{"formula": "Pb6C5", "sg": "C2/m", "xc": "MACE-MPA-0 (machine-learned potential)", "G_VRH [GPa]": 27.68, "E_Hill [GPa]": 73.53}
{"formula": "tetragonal In2NP", "sg": "P-4m2", "xc": "MACE-MPA-0 (machine-learned potential)", "G_VRH [GPa]": 26.40, "E_Hill [GPa]": 71.06, "elastic stiffness c11 [GPa]": 123.6, "elastic stiffness c12 [GPa]": 48.63, "elastic stiffness c13 [GPa]": 64.63, "elastic stiffness c33 [GPa]": 91.91}
{"formula": "orthorhombic Sn2PbSi5 (tin lead silicide)", "sg": "Cmm2", "xc": "GFN1-xTB (tight binding)", "G_VRH [GPa]": 21.20, "E_Hill [GPa]": 57.71, "Poisson's ratio (Voigt–Reuss–Hill average)": 0.361, "polycrystalline longitudinal elastic wave velocity vl [km/s]": 4.537, "aggregate shear-wave velocity VS [km/s]": 2.116, "Debye temperature ΘD from the average sound velocity [K]": 240.5}
{"formula": "GaAlInP3", "sg": "Cm", "xc": "PET-OMAD-S+D3(BJ) (machine-learned potential)", "G_VRH [GPa]": 37.20, "E_Hill [GPa]": 96.58, "highest Γ-point phonon frequency of the simulation cell [cm^-1]": 440.2, "relative energy vs. the P3m1 ordering with 33% heteroatomic pairs [meV/atom]": -7.486}
{"formula": "orthorhombic PtCoGeSi", "sg": "Pmc2_1", "xc": "MACE-MPA-0 (machine-learned potential)", "G_VRH [GPa]": 75.58, "E_Hill [GPa]": 198.2}
{"formula": "rock-salt TaC", "experimental value": "shear modulus 220 GPa (B1, 300 K), Young's modulus 560 GPa", "xc": "SevenNet-0 (machine-learned potential)", "G_VRH [GPa]": 128.3, "E_Hill [GPa]": 339.3, "energy difference ΔE with respect to the P-62m phase [meV/atom]": -415.0}
{"formula": "tetragonal Ta-W-Co compound TaWCo6", "sg": "P4/mmm", "xc": "SevenNet-0 (machine-learned potential)", "G_VRH [GPa]": 72.94, "E_Hill [GPa]": 199.8, "elastic stiffness c11 [GPa]": 330.1, "elastic stiffness c12 [GPa]": 226.7, "elastic stiffness c13 [GPa]": 222.8, "elastic stiffness c33 [GPa]": 294.3}
{"formula": "monoclinic InGa3As2Sb2", "sg": "Pm", "xc": "SevenNet-0 (machine-learned potential)", "G_VRH [GPa]": 17.02, "E_Hill [GPa]": 45.01, "Poisson's ratio (Voigt–Reuss–Hill average)": 0.322, "empirically estimated Vickers hardness [GPa]": 2.570, "polycrystalline longitudinal elastic wave velocity vl [km/s]": 3.513, "aggregate shear-wave velocity VS [km/s]": 1.799}